Within r2SCAN meta-GGA, CoSn (space group No. 198) is found to have an atomic volume of 16 Å³ per atom.